Computed values

Formula; Symmetry; Case; Functional; Remark; out-of-plane strain normal to (001) [%]
La2AuCoSb4; P-4m2, no. 115; biaxially strained by -1.5% in the (001) plane; LDA; -; 1.992
Sr2RuNbO6; I4/m, no. 87; biaxially strained by -1% in the (001) plane; PBE; -; 0.732
BaTiO3; I4/m, no. 87; biaxially strained by +1% in the (001) plane; r²SCAN; -; -0.718
Co2ZrSi2; I4/mmm, no. 139; biaxially strained by +3% in the (001) plane; PBEsol; -; -2.428
Sc3InAl2N6; P4mm, no. 99; biaxially strained by +1.6% in the (001) plane; PBE; -; -1.216
RuPt4; I4/mmm, no. 139; biaxially strained by +1.5% in the (001) plane; PBE; -; -1.726
PNbS4; I-4, no. 82; biaxially strained by +2% in the (001) plane; PBEsol; -; -2.098
MoCSi; I4mm; +0.8% biaxial strain in the (001) plane; PBEsol; -; -0.292
tetrataenite (NiFe); -; biaxially strained by -2.4% in the (001) plane; PBEsol; -; 2.353
Sn2MgO3; P4/nmm, no. 129; biaxially strained by -1.5% in the (001) plane; rev-vdW-DF2; -; 1.433
ordered W0.5Mo0.5O3; Cmcm, no. 63; biaxially strained by -4.5% in the (001) plane; PBEsol; -; 1.592
Ba2ZrSnO6; P4/mmm, no. 123; biaxially strained by -2.4% in the (001) plane; PBEsol; -; 1.440
LuScO2Br2; P4mm, no. 99; biaxially strained by -3.6% in the (001) plane; PBE+D3(BJ); -; 3.071
MnN; I-4m2; -1.5% biaxial strain in the (001) plane; PBE; -; 2.057
InGa2B2P5; I-4m2, no. 119; biaxially strained by +0.5% in the (001) plane; PBEsol; -; -0.317
Ba2RuTaO6; P4/mmm, no. 123; biaxially strained by +3% in the (001) plane; PBE; -; -1.400
HfNbO4; P-4m2, no. 115; biaxially strained by -1% in the (001) plane; PBE; -; 0.494
K2NiF4-type Sr2MnO4; -; biaxially strained by +1.6% in the (001) plane; PBE; -; -1.051
Ag5CuSn2; Pm, no. 6; biaxially strained by +1% in the (001) plane; PBE; doubtful; -1.112
TlGaBi2; P4/mmm, no. 123; biaxially strained by +2% in the (001) plane; PBEsol; -; -2.576
BiAsO4; I41/a, no. 88; biaxially strained by +1% in the (001) plane; PBE; -; -1.057
TiTaNbC3; I4mm, no. 107; biaxially strained by +1.6% in the (001) plane; r²SCAN; -; -0.651
W8CoNiSi2; P422, no. 89; biaxially strained by -3% in the (001) plane; PBEsol; -; 2.606
ordered Hf0.4Zr0.6O2; I4/mmm, no. 139; biaxially strained by -1% in the (001) plane; PBE; -; 0.367